{"compound": "Ga₂AlBSb₄", "space_group": "P3m1, #156", "method": "BLYP", "calculated E_gap [eV]": 0.00}
{"compound": "ordered K₀.₅Rb₁.₅ZnSe₂", "space_group": "Cm, #8", "method": "HSE06", "calculated E_gap [eV]": 3.04}
{"compound": "In₄GeSb₂Te", "space_group": "I4̄2m, #121", "method": "r2SCAN", "remark": "doubtful: the gap is so narrow that the bands may be crossed or inverted", "calculated E_gap [eV]": 0.07}
{"compound": "ZnSe", "space_group": "P3m1, #156", "system": "same cell size and shape as ZnS", "method": "DD-RSH-CAM", "calculated E_gap [eV]": 3.81, "expt.": "unstrained ZnSe (F-43m): band gap = 2.58 eV (298 K)"}